DFT results

r²SCAN run on Al3Ru2 (#139), Br trapped at a vacancy of Ru, 4 Ru and 5 Al around Br, with one Al hop giving V_Al + Al_Ru (remark: not checked against measurements; the small cell strains the interstitial, raising its energy) finished: interstitial Br–vacancy binding energy without zero-point correction (positive = attractive) = 4.50 eV, vacancy trapping energy of interstitial bromine with zero-point correction (positive when trapping is favorable) = 4.50 eV
r²SCAN+rVV10 on rescaled r²SCAN geometries run on TiAl (P4/mmm), Br trapped at a vacancy of Ti, Br next to 4 Ti and 8 Al (remark: not checked against measurements; run without spin, though r2SCAN would give the crystal moments) finished: interstitial Br–vacancy binding energy without zero-point correction (positive = attractive) = 3.79 eV, energy released when the vacancy captures an interstitial Br atom (positive if exothermic, with r²SCAN zero-point correction) = 3.81 eV